Compound & System & Theory & Remark & Reacting Si-N distance at the transition state [Å] & Reacting Hf-O distance at the transition state [Å] & Reacting Si-O distance at the transition state [Å] & Reacting Hf-N distance at the transition state [Å] \\
\hline
amorphous SiO2 with 4.1 OH/nm² & reaction O-[C5H13O2Si]* + Hf(NEtMe)4 → O-Hf(NEtMe)3* + [C5H13O2Si]NEtMe (Hf(NEtMe)4 = tetrakis(ethylmethylamido)hafnium) at a full inhibitor layer of trimethoxy(propyl)silane (bound by Si(nPr)(OMe)3 + H* → SiC5H13O2* + CH4O; 2.8 per nm²), less one molecule per cell,, cell footprint 1.45 nm² & r2SCAN+rVV10 & one patch of a glass that a learned potential made; the slab has a lower form & 1.82 & 2.52 & 2.30 & 2.36 \\